First-principles data

a-Si3N4 slab terminated by NH2 (4.3 nm⁻²) and NH (4.3 nm⁻²), reaction C7H5O2* + H* → C6H6 + CO2* at a full inhibitor layer of benzoic acid (bound by PhCOOH + NH2* → C7H5O2* + NH3; 4.3 per nm²), 1.16 nm² of surface per supercell by transition-state theory on optB88-vdW//r2SCAN+rVV10 (remark: r2SCAN+rVV10 missed its lab check on layers' densities and losses; its edge-sharing tetrahedra may be unusually reactive; one patch of a glass that a learned potential made; the loss may only thin the layer; the slab has a lower form; with estimated vibrations) → log10 of the net rate per site in s⁻¹, ignoring competing reactions (150 °C) -29.8, log10 of the net rate per site in s⁻¹, ignoring competing reactions (250 °C) -21.5, log10 of the net rate per site in s⁻¹, ignoring competing reactions (350 °C) -15.8, log10 of the net rate per site in s⁻¹, ignoring competing reactions (450 °C) -11.8
gas-phase ion-pair formation e⁻ + SiCl2(OiPr) → SiCl(OiPr)⁺ + Cl⁻ + e⁻ by r2SCAN-D4//ωB97X-D3(BJ) (remark: not checked against measurements) → thermochemical threshold energy at 0 K 8.01 eV
a shorted capacitor of wurtzite AlN (0001) between Mo(110) electrodes, 8 cation planes thick, bcc Mo strained to fit the film, abrupt single-domain model by TASK on r2SCAN+rVV10 geometries (remark: the same calculation in r2SCAN+rVV10 missed its lab check; includes any change in the interface's bonding) → change in the electron barrier on polarization switching (pointing away from the electrode minus toward it) -0.67 eV
amorphous SiO2 with a methylated surface, used as a model of SiOCH, having 2.8 Si-CH3 and 1.4 OH per square nanometer, reaction O-H* + RuCpEt(CO)2 → O-Ru(C5H5)(CO)2* + C2H6 (RuCpEt(CO)2 = dicarbonyl(cyclopentadienyl)(ethyl)ruthenium), 1.45 nm² of surface per supercell by HSE06-D3(BJ)//r2SCAN+rVV10 (remark: r2SCAN+rVV10 missed its lab check on barriers; a lower path may exist; one patch of a glass that a learned potential made; the slab may have a lower form) → activation barrier (from the adsorbed state) 1.65 eV, transition-state energy (relative to the separated reactants) 0.80 eV
the reaction Rh(PF3)* → Rh* + PF3* on Rh(111) by RPBE//rev-vdW-DF2 → activation barrier from the adsorbed reactant 0.32 eV
gas-phase negative ion formation via e⁻ + S(O)H2 → S(O)H + H⁻ by B2GP-PLYP-D3(BJ)//ωB97X-D3(BJ) (remark: not checked against measurements) → thermochemical threshold energy at 0 K 1.81 eV
coincidence interface of Si-terminated CoSi2(111) with β-Si3N4(0001), 4:1 lattice match, 0° rotation, strains of -1.2% and -1.2% in Si3N4 by RPBE (remark: not checked against measurements; an idealized interface) → work of cleaving inside the CoSi2, leaving its interfacial layer attached 2.46 J/m²
GaF3(01-12) surface at its five-coordinated site, ligand transfer F* + TiCl4 → Cl* + TiFCl3, which hands Cl to a top Ga atom (originally bonded to 5 F), periodic surface cell, 2.01 nm² in area by HSE06-D3(BJ)//r2SCAN+rVV10 (remark: not checked against measurements) → adsorption energy before reaction (negative if bound) -1.44 eV, reaction energy (from the separated reactants to the adsorbed products, before desorption) -0.90 eV
a-In–Ga–Zn–O with cation ratio In:Ga:Zn = 5:1:6, O atom (bonded to 1 In and 3 Zn; 3.10 Å from the defect) at an O vacancy holding two H (charge +2; as one H on metal and a hydroxyl; the missing O was bonded to 2 In and 1 Ga; nearest metals Ga at 1.7 Å, In at 2.1 Å, Zn at 3.2 Å, In at 3.3 Å and Zn at 3.4 Å) by DFT-r2SCAN (remark: such values missed their lab check; a learned potential made the glass) → quadrupole coupling C_Q of ¹⁷O 3.83 MHz, field-gradient asymmetry η 0.56
formation of C3H5⁻ (allyl anion) and neutral Mo by DEA to gaseous Mo(allyl) by CCSD(T)//ωB97X-D3(BJ) (remark: not checked against measurements) → thermochemical threshold energy at 0 K 1.35 eV
amorphous phase of InGaZnO4 (270 K/ps quench), O atom (bonded to 2 Ga and 1 Zn; 3.87 Å from the defect) at an O vacancy (charge 0; the missing O was bonded to 2 In and 1 Zn; nearest metals Zn at 1.7 Å, In at 1.8 Å, In at 2.3 Å, Ga at 3.2 Å and Ga at 3.2 Å) by HSE06 on r2SCAN geometries (remark: such values missed their lab check; a learned potential made the glass) → quadrupole coupling C_Q of ¹⁷O 5.89 MHz
gaseous Co(SiCl3)(CO)3, name: tricarbonyl(trichlorosilyl)cobalt by ωB97M-V//ωB97X-D3(BJ) → ground-state spin multiplicity 1
conversion of adsorbed RuCl2 and adsorbed hydrogen into adsorbed RuCl and adsorbed HCl on Ru(0001) by optB88-vdW//rev-vdW-DF2 (remark: the same calculation in rev-vdW-DF2 missed its lab check; only an estimate, as no saddle converged) → activation barrier from the separately adsorbed reactants 1.73 eV
amorphous indium zinc oxide with an atomic In:Zn ratio of 1:1, O atom (neighbours Zn at 1.92 Å (which has 4 O), Zn at 1.97 Å (4 O), In at 2.09 Å (5 O), Zn at 2.19 Å (5 O); 2.55 Å from the defect) at interstitial H (charge 0; as H on metal; nearest metals Zn at 1.7 Å, Zn at 1.8 Å, In at 2.4 Å, Zn at 3.2 Å and In at 3.3 Å) by HSE06 on r2SCAN geometries (remark: a learned potential made the glass; the structure isn't a minimum in HSE06; this form is never the stable one in HSE06) → net s spin on the atom (in its PAW sphere) 0.003 electrons, net p spin on the atom (in its PAW sphere) 0.146 electrons
gas-phase electron-impact dissociative ionization e + SnH2F2 → SnH2F⁺ + F + 2e by CCSD(T)//ωB97X-D3(BJ) (remark: not checked against measurements) → thermochemical threshold energy at 0 K 13.17 eV
gaseous AsH2(OMe), name: methoxyarsine by PBE0-D3(BJ)//ωB97X-D3(BJ) (remark: not checked against measurements) → vertical ionization energy 10.12 eV, adiabatic ionization energy 9.06 eV
the aqueous cleavage of the Si-Si bond of Si(SiH3)2(OH)-SiH3 (a cluster model of silicon) by water (helped by F⁻), 3 further explicit waters, etchant at 1 mol/L, direct path with no adduct by ωB97M-V/SMD//B3LYP-D4 (remark: this method missed its lab check) → gas-phase electronic part of the Gibbs energy barrier at 25 °C -42.2 kJ/mol, continuum solvation part of the Gibbs energy barrier at 25 °C 68.7 kJ/mol, zero-point part of the Gibbs energy barrier at 25 °C 0.8 kJ/mol, thermal enthalpy part of the Gibbs energy barrier at 25 °C -1.3 kJ/mol, entropic (-TΔS) part of the Gibbs energy barrier at 25 °C 56.9 kJ/mol
a-In–Ga–Zn–O with cation ratio In:Ga:Zn = 3:1:2, Zn atom (bonded to 4 O at 1.91 to 2.07 Å), quenched sample no. 2, free of defects by r2SCAN with semicore states (remark: such values missed their lab check; a learned potential made the glass) → quadrupole coupling C_Q of ⁶⁷Zn -27.2 MHz
CO2* dissociation to CO* + O* on C/Mo(110) with 5.3 C atoms/nm², slab area 1.12 × 10⁻¹⁴ cm² per cell by harmonic transition-state theory on RPBE//rev-vdW-DF2 (remark: the surface itself rearranges; the layer has a lower arrangement that the search missed) → log10 of the forward rate constant in s⁻¹ (200 °C) 7.6, log10 of the forward rate constant in s⁻¹ (300 °C) 8.6, log10 of the forward rate constant in s⁻¹ (400 °C) 9.4
monoclinic As2Se3 (P21/c), C_i center by DD-RSH-CAM (remark: a lower state may be missing; a further charge may be stable; this method missed its lab check) → highest stable charge 2 e, lowest stable charge -2 e
C (Fd-3m), As on C's site next to a vacancy of C, charge 0, spin 1/2, about C2h symmetry, nucleus: C with 4 C at 1.53 to 1.55 Å, 2.44 Å from the atom with the most spin, mean of 4 alike by DFT-HSE06 → isotropic ¹³C hyperfine coupling a 5.87 MHz, axial ¹³C hyperfine coupling b (A∥ = a + 2b) 2.13 MHz, net spin on the atom (in its Voronoi cell) 0.014 electrons, net s spin on the atom (in its PAW sphere) 0.001 electrons, net p spin on the atom (in its PAW sphere) 0.009 electrons
dissociation of adsorbed AlHBr into adsorbed AlH and an adsorbed Br atom on Al-terminated γ-TiAl(110) by optB88-vdW//rev-vdW-DF2 (remark: this method puts whole depositions too far uphill) → reaction energy (each species adsorbed separately) 0.13 eV
(2,4-dimethylpentadienyl)(ethylcyclopentadienyl)ruthenium adsorbed on hydroxylated monoclinic ZrO2(-111), with 4.5 bridging OH per nm², molecular adsorbate, areal density 0.75 nm⁻² by HSE06-D3//r2SCAN+rVV10 (remark: not checked against measurements) → adsorption energy (negative if bound) -1.26 eV
cubic TaC, B_i diffusion, path: the lowest for long-range travel by DFT-PBEsol (remark: a rival form or path lies close; not checked against measurements) → migration volume (positive if pressure raises the barrier) 2.7 Å³, slope of the migration barrier with tensile biaxial strain in the (001) plane (minimum over orientations) -241 meV/%, slope of the migration barrier with tensile biaxial strain in the (001) plane (maximum over orientations) -23 meV/%, slope of the migration barrier with tensile strain under uniaxial stress along [100] (minimum over orientations) -104 meV/%, slope of the migration barrier with tensile strain under uniaxial stress along [100] (maximum over orientations) 84 meV/%